First-principles data

Formula; System; Theory; Remark; Result
α-cristobalite SiO2(101) with 4.9 Si-H per nm²; "reaction Ru(PhEt)(Et-chd) → RuC16H22(H)* (in which its Ru-C bond parts, with what it took from the surface in brackets; Ru(PhEt)(Et-chd) = (1-ethyl-1,4-cyclohexadiene)(ethylbenzene)ruthenium), 1.63 nm² cell"; HSE06-D3(BJ)//r2SCAN+rVV10; "r2SCAN+rVV10 missed its lab check on barriers; a lower path may exist"; "energy barrier with respect to the adsorbed state 1.71 eV; transition-state energy relative to the separated reactants 0.89 eV"
hydroxylated m-HfO2(-111) (2.3 terminal OH/nm², 2.3 bridging OH/nm²); "bis(ethylcyclopentadienyl)ruthenium adsorbed on a full inhibitor layer of aniline (bound by aniline + OH* → C6H6N* + H2O; 4.6 per nm²), 1.31 nm² supercell, gas pressure 10 Pa"; transition-state theory on rev-vdW-DF2//r2SCAN+rVV10; "not checked against measurements; with estimated vibrations"; log10 θeq of the intact molecule at 250 °C, neglecting reactions -9.9
bare tungsten(110); "reaction [C4H11O3Si]H* + HfCp(NMe2)3 → [C4H11O3Si]Hf(C5H5)(NMe2)2* + HNMe2 (HfCp(NMe2)3 = (cyclopentadienyl)tris(dimethylamido)hafnium) at a full inhibitor layer of butyltrihydroxysilane (bound by Si(nBu)(OH)3 → SiC4H11O3* + ½ H2; 5.4 per nm²), 1.48 nm² supercell, gas pressure 10 Pa"; transition-state theory on optB88-vdW//r2SCAN+rVV10; "not checked against measurements; from a constrained structure, not a true saddle; the final products' energy is unknown; with estimated vibrations"; "log10 of the net turnover frequency in s⁻¹ at 150 °C, neglecting competing reactions -60.8; log10 of the net turnover frequency in s⁻¹ at 250 °C, neglecting competing reactions -50.5; log10 of the net turnover frequency in s⁻¹ at 350 °C, neglecting competing reactions -43.5"
pristine TiN(100); (1,3-cyclohexadiene)(p-cymene)ruthenium adsorbed, 1.16 nm² periodic slab model; optB88-vdW//r2SCAN+rVV10; "not checked against measurements; crowded by its periodic images; the adsorbed molecule has a nearly broken bond"; non-dissociative adsorption energy (negative if bound) -1.50 eV
bare ruthenium(0001); "reaction HfCp(NMe2)3 → Hf(C5H5)(NMe2)2* + NMe2* (HfCp(NMe2)3 = (cyclopentadienyl)tris(dimethylamido)hafnium) at a full inhibitor layer of octylphosphonic acid (bound by OctPO3H2 → PC8H18O3* + ½ H2; 5.7 per nm²), 1.57 nm² supercell, gas pressure 10 Pa"; transition-state theory on optB88-vdW//r2SCAN+rVV10; "not checked against measurements; a surface atom is drawn up, over an unknown barrier; from a constrained structure, not a true saddle; with estimated vibrations"; log10 k_fwd (k_fwd in s⁻¹, adsorbed reactant) at 250 °C -87.7
bare Cu(111); "reaction [C4H9S]* + AlEt3 → Et* + [C4H9S]AlEt2 (AlEt3 = triethylaluminium) at a full inhibitor layer of butanethiol (bound by BuSH → C4H9S* + ½ H2; 6.1 per nm²), 1.48 nm² cell, gas at 10 Pa"; transition-state theory on r2SCAN+rVV10; "not checked against measurements; a higher saddle may lie on the way; a surface atom is drawn up, over an unknown barrier; an inhibitor lifts off the surface, over an unknown barrier; an unconfirmed saddle; with estimated vibrations"; "log10 of the net turnover frequency in s⁻¹ at 150 °C, neglecting competing reactions -21.3; log10 of the net turnover frequency in s⁻¹ at 250 °C, neglecting competing reactions -16.9; log10 of the net turnover frequency in s⁻¹ at 350 °C, neglecting competing reactions -14.3"